{"formula": "an SnS-type monolayer of SnGeS2 (Ge and S above, Sn and S below)", "case": "relaxed from a polar start", "xc": "r2SCAN+rVV10", "remark": "not checked against measurements", "lattice constant along the armchair direction [angstrom]": 4.519, "zigzag lattice constant [angstrom]": 3.731, "thickness from atomic positions (z_max − z_min) [angstrom]": 2.79, "polar displacement of the metal atoms along the armchair direction [angstrom]": 0.582, "in-plane 2D electric polarization [pC/m]": 457, "out-of-plane electrostatic potential difference Δφ, vacuum above minus below [V]": -0.442}
{"formula": "an SnS-type monolayer of PbSnS2 (Sn and S above, Pb and S below)", "case": "relaxed from a polar start", "xc": "r²SCAN", "remark": "not checked against measurements", "lattice constant along the armchair direction [angstrom]": 4.313, "zigzag lattice constant [angstrom]": 4.104, "thickness from atomic positions (z_max − z_min) [angstrom]": 2.91, "polar displacement of the metal atoms along the armchair direction [angstrom]": 0.319, "in-plane 2D electric polarization [pC/m]": 249, "out-of-plane electrostatic potential difference Δφ, vacuum above minus below [V]": -0.856}